Computed values

The (112̄0) surface plane of TaTiC₂ in R3̄m (6.2 Å film) was studied in DFT (PBEsol), where its average DOS within approximately ±0.2 eV of the Fermi level equals 0.599 states/eV per atom.